First-principles data

(2×1)-reconstructed silicon (100) surface with one chlorine atom bonded to each dimer atom, one impact of a neutral 25 eV Ar atom, incident along the normal, on a line that passes 1.91 Å from Si 1.2 Å below the top and 0.14 Å from Si 2.5 Å below the top, slab at 0 K, depths below the host's highest atom, negative above it | r2SCAN molecular dynamics (remark: one trajectory, not a mean) | slab kinetic energy at 37.3 fs: 0.35 eV | slab kinetic energy at 43.4 fs: 0.43 eV | slab kinetic energy at 57.3 fs: 5.86 eV | slab kinetic energy at 103.3 fs: 7.20 eV | slab kinetic energy at 269.2 fs: 6.09 eV | slab kinetic energy at 389.2 fs: 4.54 eV
clean Cu(111) surface, one impact of a neutral 5 eV Cl atom, normally incident on a substrate at 0 K, aimed 0.1 Å off the outermost copper atom, along a line 0.10 Å from top-layer copper and 1.36 Å from copper 2.1 Å beneath the top, depths from the outermost substrate atom, negative on the vacuum side | r2SCAN molecular dynamics (remark: the total energy wasn't well conserved; one trajectory, not a mean) | slab kinetic energy at 1.3 fs: 0.00 eV | slab kinetic energy at 11.5 fs: 0.01 eV | slab kinetic energy at 21.1 fs: 0.02 eV | slab kinetic energy at 30.8 fs: 1.46 eV | slab kinetic energy at 41.4 fs: 5.97 eV | slab kinetic energy at 67.6 fs: 3.53 eV
clean Pt(111) surface, one impact of a neutral 6.8 eV Xe atom, 45° off normal, 0 K slab, initial line of flight 0.92 and 1.05 Å from two Pt atoms of the top layer, depth z positive into the slab from the outermost host atom | r2SCAN molecular dynamics (remark: one trajectory, not a mean) | slab kinetic energy at 1.3 fs: 0.00 eV | slab kinetic energy at 24 fs: 0.00 eV | slab kinetic energy at 44.4 fs: 0.00 eV | slab kinetic energy at 64.9 fs: 0.00 eV | slab kinetic energy at 85.6 fs: 0.01 eV | slab kinetic energy at 107.4 fs: 0.11 eV
clean W(100) surface, one impact of a neutral 25 eV He atom, incidence along the surface normal, impact parameter 0.70 Å with respect to first-layer W and 1.64 Å with respect to W at 1.5 Å depth, surface temperature 0 K, depth counted downward from the top host atom | r2SCAN molecular dynamics (remark: one trajectory, not a mean) | slab kinetic energy at 0.4 fs: 0.00 eV | slab kinetic energy at 2.2 fs: 0.00 eV | slab kinetic energy at 4.1 fs: 0.00 eV | slab kinetic energy at 6 fs: 0.00 eV | slab kinetic energy at 8.1 fs: 0.08 eV | slab kinetic energy at 8.6 fs: 0.18 eV
chlorinated monoclinic HfO2(-111), with 2.3 terminal Cl and 6.9 bridging Cl per nm², one impact of a neutral 25 eV Ar atom, incidence ⊥ surface, Cl 0.48 Å off the incident axis at height 1.1 Å, Hf 1.72 Å off it at depth 0.6 Å, slab T = 0 K, depth from the top host atom (+ below, − above) | r2SCAN molecular dynamics (remark: one trajectory, not a mean) | slab kinetic energy at 50 fs: 16.15 eV | slab kinetic energy at 92.8 fs: 8.21 eV | slab kinetic energy at 175.4 fs: 9.31 eV | slab kinetic energy at 250.4 fs: 8.69 eV | slab kinetic energy at 303.7 fs: 8.40 eV | slab kinetic energy at 348.7 fs: 8.74 eV
(0001) face of graphite, one impact of a neutral 30 eV Ar atom, normal incidence, aimed 0.1 Å from the center of the widest gap in the top layer, impact parameters 1.32 and 1.36 Å to two top-layer C atoms, slab temperature 0 K, depth measured from the topmost host atom (negative above it) | r2SCAN molecular dynamics (remark: one trajectory, not a mean) | slab kinetic energy at 64.2 fs: 14.42 eV | slab kinetic energy at 82.4 fs: 14.50 eV | slab kinetic energy at 98 fs: 8.03 eV | slab kinetic energy at 138.9 fs: 13.91 eV | slab kinetic energy at 180.5 fs: 8.61 eV
clean Mo(110) surface, one impact of a neutral 25 eV F atom, incidence along the surface normal, impact parameter 0.87 Å with respect to first-layer Mo and 0.84 Å with respect to Mo at 2.1 Å depth, surface temperature 0 K, depth counted downward from the top host atom | r2SCAN molecular dynamics (remark: one trajectory, not a mean) | slab kinetic energy at 21.7 fs: 7.39 eV | slab kinetic energy at 27.5 fs: 10.35 eV | slab kinetic energy at 33.2 fs: 11.75 eV | slab kinetic energy at 38.4 fs: 9.95 eV | slab kinetic energy at 48.9 fs: 7.22 eV | slab kinetic energy at 54.3 fs: 6.71 eV
monolayer of MoS2, one impact of a neutral 25 eV Ar atom, incident along the normal, aimed at a point 0.1 Å from the middle of the widest gap between the top atoms, on a line that passes 1.73 Å from S at the top and 1.87 Å from S at the top, slab at 0 K, depths below the host's highest atom, negative above it | r2SCAN molecular dynamics (remark: one trajectory, not a mean) | slab kinetic energy at 80.6 fs: 4.84 eV | slab kinetic energy at 164.8 fs: 4.83 eV | slab kinetic energy at 261.8 fs: 5.48 eV | slab kinetic energy at 307.9 fs: 8.88 eV | slab kinetic energy at 334.2 fs: 9.05 eV | slab kinetic energy at 374.7 fs: 9.84 eV
structurally rearranged amorphous Si₃N₄ surface bearing NH₂ and NH groups, one impact of a neutral 15 eV Ar atom, incident along the normal, aimed at a point 0.1 Å from the middle of the widest gap between the top atoms, on a line that passes 1.87 Å from H 2.1 Å below the top and 0.54 Å from N 3.1 Å below the top, slab at 0 K, depths below the host's highest atom, negative above it | r2SCAN molecular dynamics (remark: the total energy wasn't well conserved; one trajectory, not a mean; a learned potential made the glass) | slab kinetic energy at 1.3 fs: 0.00 eV | slab kinetic energy at 8.8 fs: 0.00 eV | slab kinetic energy at 16.3 fs: 0.01 eV | slab kinetic energy at 25.3 fs: 0.63 eV | slab kinetic energy at 29.8 fs: 2.36 eV | slab kinetic energy at 38.8 fs: 5.92 eV
amorphous SiO2 with 1.4 free OH per nm², one impact of a neutral 50 eV Ar atom, incident at 75° from the normal, on a line that passes 1.57 Å from O 0.6 Å below the top and 1.87 Å from O 0.4 Å below the top, slab at 0 K, depths below the host's highest atom, negative above it | r2SCAN molecular dynamics (remark: one trajectory, not a mean; a learned potential made the glass) | slab kinetic energy at 118.8 fs: 4.94 eV | slab kinetic energy at 160.1 fs: 4.79 eV
GaN(0001), with three Cl for every four top Ga atoms, one impact of a neutral 25 eV Ne atom, incidence ⊥ surface, Cl 1.42 Å off the incident axis at height 1.8 Å, Ga 0.16 Å off it at depth 0.1 Å, slab T = 0 K, depth from the top host atom (+ below, − above) | r2SCAN molecular dynamics (remark: one trajectory, not a mean) | slab kinetic energy at 28.7 fs: 4.15 eV | slab kinetic energy at 33.6 fs: 6.06 eV | slab kinetic energy at 44.5 fs: 7.26 eV | slab kinetic energy at 68.6 fs: 6.88 eV | slab kinetic energy at 91.6 fs: 5.75 eV | slab kinetic energy at 105.5 fs: 5.12 eV